First-principles data

BiSbSe3 in C2
functional: PBE
reciprocal of the direction-averaged inverse hole effective mass: 0.632 m_0

Ca4GeN4 in P21/c, (010)-plane biaxial strain: +1.5%
functional: r²SCAN
remark: doubtful
reciprocal of the direction-averaged inverse hole effective mass: 1.153 m_0

BInN4Y2 in Cm
functional: PBE
remark: doubtful: the gap is so narrow that the bands may be inverted
reciprocal of the direction-averaged inverse hole effective mass: 1.174 m_0

HfO9Sr3Ti2 in P4/mmm, external pressure of 2.5 GPa
functional: PBEsol
reciprocal of the direction-averaged inverse hole effective mass: 1.232 m_0

GaO3Sc in R32
functional: PBEsol
remark: doubtful
reciprocal of the direction-averaged inverse hole effective mass: 1.406 m_0

CdMg2O5Zn2 in R3m, uniaxial strain ε = +3% along [0001]
functional: mBJ
reciprocal of the direction-averaged inverse hole effective mass: 1.407 m_0

CaCd2Cl8Mg in P2/m
functional: PBEsol+D3(BJ)
remark: doubtful
reciprocal of the direction-averaged inverse hole effective mass: 1.558 m_0

ordered CsBr0.5I0.5 in P4/mmm
functional: BLYP
remark: doubtful
reciprocal of the direction-averaged inverse hole effective mass: 1.436 m_0